Simulation summary

With r²SCAN, we obtain for CrIr2Zn (space group P4/mmm) an a of 2.738 Å and a lattice parameter c of 7.088 Å.